Computed values

PBEsol gives a neutral missing N atom in Hf3CN2 (space group P-3m1) (24-atom cell) an electronic density of states near the Fermi level (within about 0.4 eV) of 0.271 states/eV per atom.

PBE+D3(BJ) predicts that a sheet of NbSnSeS3 (space group Pm) (2 layers) has a N(EF) of 0.475 states/eV per atom.

PBEsol predicts that orthorhombic nickel germanide (010) (space group Pnma) (6.9 Å film) has a γ_surf of 1.72 J m⁻².

PBEsol gives the barium bismuth chloride BaBi2Cl8 (space group C2/m) an effective mass of electrons of 0.63 m₀.